Computed values

## SiHCl$_3$ + CH$_3$CH(CH$_3$)OH → SiCl$_3$OCH(CH$_3$)$_2$ + H$_2$ TS (protolysis, gas phase), singlet pathway
ωB97X-D3(BJ) results
Si-H distance (breaking bond): 1.69 Å
Mayer bond order of the breaking Si–H bond: 0.57
H-O distance (breaking bond): 1.15 Å
Mayer bond order of the breaking H–O bond: 0.46
forming Si–O bond length: 1.76 Å
forming-bond Si-O Mayer BO: 0.84

## gaseous SiHMe(OEt)2, name: diethoxy(methyl)silane (DEMS)
ωB97X-D3(BJ) results
distance from the silicon centre to a ligand hydrogen atom: 1.485 Å
distance from the silicon centre to a ligand carbon atom: 1.856 Å
distance from the silicon centre to a ligand oxygen atom: 1.646 Å
angle subtended at Si by C and H: 113 deg
smallest ∠(C–Si–O): 106 deg
largest C–Si–O bond angle: 112 deg